Formula & Symmetry & Case & Method & Remark & Result \\
\hline
Cu2ScInS4 & P2221 & - & DFT (PBEsol) & doubtful & hole conductivity effective mass (directional harmonic mean) 1.521 m_e \\
LiGaSnSe$_{4}$ & #40 & - & DFT (PBEsol) & doubtful: the gap is so narrow that the bands may be inverted & hole conductivity effective mass (directional harmonic mean) 0.704 m_e \\
COSe & #160 & at 1 GPa & r2SCAN+D3(BJ) & - & hole conductivity effective mass (directional harmonic mean) 1.960 m_e \\
MgPbMo$_{2}$O$_{8}$ & #82 & - & DFT (PBEsol) & - & hole conductivity effective mass (directional harmonic mean) 1.741 m_e \\
Ga$_{2}$CuAgO$_{4}$ & #187 & - & DFT (PBEsol) & doubtful & hole conductivity effective mass (directional harmonic mean) 4.792 m_e \\
BN & #187 & - & hybrid DFT (HSE06) & doubtful & hole conductivity effective mass (directional harmonic mean) 0.893 m_e \\
InGaPAs & #25 & +0.8% isotropic strain within the (001) plane & DFT (PBEsol) & doubtful: the gap is so narrow that the bands may be inverted & hole conductivity effective mass (directional harmonic mean) 0.063 m_e \\
C$_{6}$H$_{12}$Te$_{2}$ & #2 & - & DFT (r2SCAN) & - & hole conductivity effective mass (directional harmonic mean) 2.736 m_e \\
BaLaNO & Pca21 & - & AM05 & - & hole conductivity effective mass (directional harmonic mean) 1.620 m_e \\
CH$_{6}$BF$_{4}$N$_{3}$ & #160 & at 4 GPa & PBEsol+D3(BJ) & - & hole conductivity effective mass (directional harmonic mean) 2.811 m_e \\
CaAg$_{2}$SnSe$_{4}$ & #121 & - & EV93 & - & hole conductivity effective mass (directional harmonic mean) 0.504 m_e \\
In$_{3}$Al$_{4}$AsP$_{6}$ & #160 & - & DFT (PBEsol) & - & hole conductivity effective mass (directional harmonic mean) 0.228 m_e \\
C$_{4}$H$_{12}$F$_{4}$O$_{2}$Se$_{2}$Sn$_{2}$ & #2 & -2.4% uniaxial strain parallel to [100] & rVV10 & - & hole conductivity effective mass (directional harmonic mean) 2.748 m_e; E$_{strain}$ 0.261 meV/atom; σ (uniaxial, tension positive) -0.304 GPa \\
ZrGe$_{3}$O$_{8}$ & #12 & - & DFT (r2SCAN) & - & hole conductivity effective mass (directional harmonic mean) 1.550 m_e \\
KLiTlAs & R3m & - & PBEsol+D3(BJ) & - & hole conductivity effective mass (directional harmonic mean) 0.399 m_e; Voigt–Reuss–Hill shear modulus 14.85 GPa; polycrystalline Young's modulus (Hill) 37.57 GPa; elastic tensor component C$_{11}$ 54.36 GPa; elastic tensor component C$_{12}$ 19.82 GPa \\
K$_{4}$Cu$_{2}$AsSb & #38 & - & DFT (r2SCAN) & doubtful & hole conductivity effective mass (directional harmonic mean) 1.647 m_e \\
C6H12N2Te4 & P-1 & - & rMGGAC & - & hole conductivity effective mass (directional harmonic mean) 0.962 m_e; median energy of optical transitions 4.939 eV \\
C$_{20}$H$_{18}$ & #5 & (001) biaxial strain, ε$_{∥}$ = +3.6%, ε$_{⊥}$ = 0 & HLE16 & - & hole conductivity effective mass (directional harmonic mean) 6.027 m_e \\
Sr2HfPtO6 & C2/m & - & mBJ & doubtful & hole conductivity effective mass (directional harmonic mean) 3.043 m_e \\
NaAgTe & Cmme & - & DFT (PBEsol) & - & hole conductivity effective mass (directional harmonic mean) 0.798 m_e \\
LaScAg2Cd2P4 & P3m1 & - & DFT (PBEsol) & - & hole conductivity effective mass (directional harmonic mean) 0.176 m_e \\
Na$_{2}$CdGeS$_{4}$ & #121 & - & DFT (PBEsol) & - & hole conductivity effective mass (directional harmonic mean) 1.385 m_e; Voigt–Reuss–Hill shear modulus 6.90 GPa; polycrystalline Young's modulus (Hill) 19.57 GPa; elastic tensor component C$_{11}$ 47.24 GPa; elastic tensor component C$_{12}$ 40.27 GPa \\
BaSrYVO$_{6}$ & #82 & - & hybrid DFT (HSE06) & doubtful: two programs disagree under PBEsol & hole conductivity effective mass (directional harmonic mean) 1.947 m_e \\
CaTiH$_{6}$ & #166 & - & TASK & - & hole conductivity effective mass (directional harmonic mean) 0.279 m_e \\
C3H9Br2ITe & C2/c & - & DFT (r2SCAN) & doubtful & hole conductivity effective mass (directional harmonic mean) 8.441 m_e \\
BaGe$_{3}$O$_{4}$ & #190 & - & r2SCAN+rVV10 & - & hole conductivity effective mass (directional harmonic mean) 0.809 m_e \\
orthorhombic HgO & - & -1.6% uniaxial strain parallel to [010] & optB88-vdW & doubtful & hole conductivity effective mass (directional harmonic mean) 1.273 m_e \\
Na$_{2}$HgSiS$_{3}$Se & #8 & - & DFT (r2SCAN) & doubtful & hole conductivity effective mass (directional harmonic mean) 1.160 m_e \\
Cs$_{4}$Au$_{2}$SbP & #38 & - & TM & - & hole conductivity effective mass (directional harmonic mean) 0.988 m_e \\
BaAg2SiSe2Te2 & Fmm2 & - & DFT (r2SCAN) & - & hole conductivity effective mass (directional harmonic mean) 0.413 m_e \\
Pb2Ge3Se5 & R-3m & - & AK13 & doubtful & hole conductivity effective mass (directional harmonic mean) 0.103 m_e \\
HfSn$_{2}$ZrS$_{8}$ & #12 & - & DFT (r2SCAN) & - & hole conductivity effective mass (directional harmonic mean) 0.734 m_e \\